Simulation summary

Within SOGGA, V$_2$CrMn (space group P4/mmm) is found to have a DOS within ~0.4 eV of E$_F$ of 0.655 states/eV per atom.
Within PET-OMAD-S (machine-learned potential), Ta substituting for Al (site 2 of 2) in D022 VAl3 (space group I4/mmm) (1 in 27) is found to have a ΔE$_{sub}$ of 1.1 eV.
The (110) facet of Ti$_2$NbCN$_2$ (space group I4mm) (6.4 Å thick) was studied in DFT-PBEsol, where its E$_{surf}$ equals 1.6 J/m2.
A 2D sheet of O3-NiO$_2$ (1L nanosheet) was studied in HSE06+D3, where its cleavage energy E$_{cl}$ equals 0.3 J/m2.
Within DFT-HSE06, Ba4CuAu2 (space group C2/m) is found to have a Θ$_D$ (elastic) of 123.2 K.
Within DFT-r2SCAN, Pt2PdAu9 (space group P4/mmm) is found to have a DOS within ~0.4 eV of E$_F$ of 0.395 states/eV per atom.
Within DFT-r2SCAN, S substituting for N in TaNbN2 (space group P-3m1) (25% S) is found to have a lattice parameter a of 2.985 angstrom, a c-axis lattice parameter of 6.165 angstrom, an average nearest-neighbor distance at the 6-coordinate dopant site of 2.507 angstrom and a ΔV$_{atom}$/V$_{atom}$ of 9.820 %.
A sheet of Zr2Sn2S7Se (space group Pm) (2 layers) was studied in r²SCAN+rVV10 (remark: doubtful), where its E$_{vac}$ − E$_{CBM}$ equals 6.3 eV.
V$_{\mathrm{Rh}}^{0}$ in Hf$_3$Rh$_2$NiInAl$_2$ (space group Cm) (periodic cell with 27 atoms) was studied in r²SCAN+SOC, where its DOS within ~0.4 eV of E$_F$ equals 0.483 states/eV per atom.
Within HSE03, Br substituting for O (6-fold site) in SrCu2O3 (space group Pmmn) (1 in 24) is found to have a DOS within ~0.4 eV of E$_F$ of 0.264 states/eV per atom.
Within SevenNet-0 (machine-learned potential), MgZrNi$_2$ (space group Amm2) is found to have a minimum optical phonon frequency ω$_{min}$ at the Γ point (imaginary modes negative) of 118.8 1/cm.
Within r²SCAN+rVV10, a neutral Se vacancy (site 2 of 3) in Ga8Se3S5 (space group P3m1) (48-atom cell, from the pure elements) (remark: doubtful: it includes the strain energy of another functional's geometry) is found to have a defect formation energy of 2.8 eV.
ScGeSbTe4 (space group Cm) was studied in r²SCAN+rVV10, where its lattice parameter a equals 7.288 angstrom, its lattice constant b equals 4.205 angstrom, its c-axis lattice parameter equals 13.85 angstrom, its mass per unit volume equals 5.956 g/cc, its mean nearest-neighbour distance equals 2.927 angstrom and its mean bond length at the Ge site for 6-fold coordination equals 2.985 angstrom.
Pb$_{\mathrm{Sc}}$ (site 1 of 2) in Sc$_3$InO$_6$ (space group R$\bar{3}$) (1 out of 12) was studied in DFT-r2SCAN, where its ΔE$_{sub}$ equals 8.2 eV.
Within MACE-MPA-0 (machine-learned potential), Sc substituting for Zr in Zr2MoB6 (space group P6/mmm) (1 in 12) is found to have a ΔE$_{sub}$ of -0.3 eV.
The (11$\bar{2}$0) facet of Sr$_2$TeBr$_2$ (space group P$\bar{3}$m1) (7.1 Å thick) was studied in WC, where its theoretical minimum direct band gap equals 2.354 eV.